Calculated properties

According to CCSD(T)//ωB97X-D3(BJ), gaseous RuBr (name: ruthenium monobromide) (remark: not checked against measurements; includes a large, rough spin-orbit shift) has a vertical IE of 8.13 eV, an IP_ad of 8.05 eV and an adiabatic EA of 1.58 eV. At the B2GP-PLYP-D3(BJ)//ωB97X-D3(BJ) level, gaseous SnMe(NH2) (name: amido(methyl)tin) (remark: not checked against measurements) shows a vertical IE of 8.29 eV, an IP_ad of 8.00 eV, an electron affinity at the fixed neutral geometry of 0.07 eV, an adiabatic EA of 0.30 eV and a negative-ion vertical detachment energy of 0.47 eV. According to B2GP-PLYP-D3(BJ)//ωB97X-D3(BJ), gaseous Mo(OH)4 (name: tetrahydroxomolybdenum) (remark: not checked against measurements) has a vertical IE of 7.76 eV and an IP_ad of 6.95 eV. According to r2SCAN-D4//ωB97X-D3(BJ), gaseous V(OMe)3 (name: trimethoxovanadium) (remark: not checked against measurements) has a vertical IE of 6.90 eV, an IP_ad of 6.20 eV, an adiabatic EA of 0.60 eV and a negative-ion vertical detachment energy of 1.37 eV. At the B2GP-PLYP-D3(BJ)//ωB97X-D3(BJ) level, gaseous MoF6 (name: molybdenum hexafluoride) (remark: not checked against measurements; spin-contaminated) shows a vertical IE of 15.65 eV. According to r2SCAN-D4//ωB97X-D3(BJ), gaseous GaBr3(NCMe) (name: (acetonitrile)tribromogallium) (remark: not checked against measurements) has a vertical IE of 9.10 eV, an IP_ad of 8.95 eV, an adiabatic electron affinity EA_ad (anion fragments into a weakly bound complex) of 1.76 eV and a negative-ion vertical detachment energy (ion made up of loosely held fragments) of 3.69 eV. At the PBE0-D3(BJ)//ωB97X-D3(BJ) level, gaseous RhMeF (name: fluoro(methyl)rhodium) (remark: not checked against measurements) shows a vertical IE of 8.97 eV, an IP_ad of 8.82 eV, an electron affinity at the fixed neutral geometry of 1.29 eV, an adiabatic EA of 1.95 eV and a negative-ion vertical detachment energy of 2.27 eV. At the r2SCAN-D4//ωB97X-D3(BJ) level, gaseous AuCl(CO) (name: carbonylchlorogold) (remark: not checked against measurements) shows a vertical IE of 10.43 eV, an IP_ad of 10.45 eV, an electron affinity at the fixed neutral geometry of 0.58 eV, an adiabatic EA of 0.93 eV and a negative-ion vertical detachment energy of 1.98 eV. According to CCSD(T)//ωB97X-D3(BJ), gaseous PdH (name: palladium monohydride) (remark: not checked against measurements) has a vertical IE of 8.52 eV, an IP_ad of 8.51 eV, an electron affinity at the fixed neutral geometry of 1.31 eV, an adiabatic EA of 1.32 eV and a negative-ion vertical detachment energy of 1.31 eV. At the PBE0-D3(BJ)//ωB97X-D3(BJ) level, gaseous Ru(CO)4(PH3) (name: tetracarbonyl(phosphine)ruthenium) (remark: not checked against measurements) shows a vertical IE of 7.95 eV and an IP_ad of 7.06 eV. According to PBE0-D3(BJ)//ωB97X-D3(BJ), gaseous TiCl2(NH2)2 (name: diamidodichlorotitanium) (remark: not checked against measurements) has a vertical IE of 9.71 eV, an IP_ad of 8.99 eV, an electron affinity at the fixed neutral geometry of 0.84 eV, an adiabatic EA of 1.54 eV and a negative-ion vertical detachment energy of 2.01 eV. At the r2SCAN-D4//ωB97X-D3(BJ) level, gaseous SrO (name: strontium monoxide) (remark: not checked against measurements) shows a vertical IE of 6.53 eV, an IP_ad of 6.46 eV, an electron affinity at the fixed neutral geometry of 0.66 eV, an adiabatic EA of 0.70 eV and a negative-ion vertical detachment energy of 0.74 eV. At the B2GP-PLYP-D3(BJ)//ωB97X-D3(BJ) level, gaseous RhH(PF3)2 (name: hydridobis(trifluorophosphine)rhodium) (remark: not checked against measurements) shows a vertical IE of 9.13 eV, an IP_ad of 8.19 eV, an electron affinity at the fixed neutral geometry of 1.27 eV, an adiabatic EA of 1.83 eV and a negative-ion vertical detachment energy of 2.49 eV. According to ωB97M-V//ωB97X-D3(BJ), gaseous InHEt2 (name: diethylhydridoindium) (remark: not checked against measurements) has a vertical IE of 8.67 eV, an IP_ad of 7.78 eV, an adiabatic EA of 0.35 eV and a negative-ion vertical detachment energy of 1.04 eV. At the ωB97M-V//ωB97X-D3(BJ) level, gaseous Co(EtCp)2 (name: bis(ethylcyclopentadienyl)cobalt) (remark: the double hybrid and the other functionals disagree) shows a vertical IE of 5.49 eV and an IP_ad of 5.30 eV. According to ωB97M-V//ωB97X-D3(BJ), gaseous SiHMe (name: hydrido(methyl)silicon) (remark: not checked against measurements) has a vertical IE of 8.70 eV, an IP_ad of 8.30 eV, an electron affinity at the fixed neutral geometry of 0.53 eV and a negative-ion vertical detachment energy of 0.64 eV. According to B2GP-PLYP-D3(BJ)//ωB97X-D3(BJ), gaseous SiF3(NHMe) (name: trifluoro(methylamino)silane) (remark: not checked against measurements) has a vertical IE of 10.32 eV and an IP_ad of 9.62 eV. At the ωB97M-V//ωB97X-D3(BJ) level, gaseous SbMe2(NCO) (name: (isocyanato)dimethylantimony) (remark: not checked against measurements) shows a vertical IE of 8.99 eV, an IP_ad of 8.56 eV, an adiabatic EA of 0.54 eV and a negative-ion vertical detachment energy of 2.10 eV. At the CCSD(T)//ωB97X-D3(BJ) level, gaseous SiMe2(NMe2)2 (name: bis(dimethylamino)dimethylsilane) (remark: not checked against measurements) shows a vertical IE of 8.07 eV and an IP_ad of 7.35 eV. According to B2GP-PLYP-D3(BJ)//ωB97X-D3(BJ), gaseous Sc(NCO)3 (name: tris(isocyanato)scandium) (remark: not checked against measurements) has a vertical IE of 10.58 eV, an IP_ad of 10.43 eV, an electron affinity at the fixed neutral geometry of 1.54 eV, an adiabatic EA of 1.86 eV and a negative-ion vertical detachment energy of 2.28 eV. At the CCSD(T)//ωB97X-D3(BJ) level, gaseous SiCl2(OH) (name: dichloro(hydroxo)silicon) (remark: not checked against measurements) shows a vertical IE of 8.86 eV, an IP_ad of 7.48 eV, an electron affinity at the fixed neutral geometry of 1.47 eV, an adiabatic EA of 2.57 eV and a negative-ion vertical detachment energy of 3.63 eV. According to PBE0-D3(BJ)//ωB97X-D3(BJ), gaseous LaI3 (name: lanthanum triiodide) has a vertical IE of 9.08 eV. At the r2SCAN-D4//ωB97X-D3(BJ) level, gaseous Mo(CO)5(CNMe) (name: pentacarbonyl(methyl isocyanide)molybdenum) shows a vertical IE of 7.91 eV. At the r2SCAN-D4//ωB97X-D3(BJ) level, gaseous Ni(NH2) (name: amidonickel) (remark: not checked against measurements) shows a vertical IE of 7.56 eV and an electron affinity at the fixed neutral geometry of 0.81 eV. According to r2SCAN-D4//ωB97X-D3(BJ), gaseous CuCl(C2Me2) (name: (2-butyne)chlorocopper) (remark: not checked against measurements; the double hybrid and the other functionals disagree) has a vertical IE of 8.53 eV and an IP_ad of 8.50 eV. At the CCSD(T)//ωB97X-D3(BJ) level, gaseous AsHF (name: fluorohydridoarsenic) (remark: not checked against measurements) shows a vertical IE of 9.28 eV, an IP_ad of 9.20 eV, an electron affinity at the fixed neutral geometry of 1.10 eV, an adiabatic EA of 1.22 eV and a negative-ion vertical detachment energy of 1.30 eV. According to PBE0-D3(BJ)//ωB97X-D3(BJ), gaseous ZnI2 (name: zinc diiodide) has a vertical IE of 9.37 eV. At the CCSD(T)//ωB97X-D3(BJ) level, gaseous PtBr4 (name: platinum tetrabromide) (remark: not checked against measurements; a ground state's spin is unsure) shows a vertical IE of 9.87 eV, an IP_ad of 9.57 eV, an electron affinity at the fixed neutral geometry of 4.72 eV and an adiabatic EA of 4.85 eV. At the CCSD(T)//ωB97X-D3(BJ) level, gaseous BS (name: boron monosulfide) (remark: not checked against measurements) shows a vertical IE of 11.40 eV, an IP_ad of 11.19 eV, an electron affinity at the fixed neutral geometry of 2.18 eV and a negative-ion vertical detachment energy of 2.38 eV. At the CCSD(T)//ωB97X-D3(BJ) level, gaseous Ni(CO) (name: carbonylnickel) (remark: not checked against measurements; a large triples correction) shows a vertical IE of 8.03 eV. At the CCSD(T)//ωB97X-D3(BJ) level, gaseous MgCp(SH) (name: (cyclopentadienyl)(sulfanyl)magnesium) (remark: not checked against measurements) shows a vertical IE of 8.97 eV, an IP_ad of 8.69 eV, an adiabatic EA of 0.29 eV and a negative-ion vertical detachment energy of 1.00 eV. According to PBE0-D3(BJ)//ωB97X-D3(BJ), gaseous (SiMe2OMe)2O (name: 1,3-dimethoxytetramethyldisiloxane) has a vertical IE of 9.32 eV.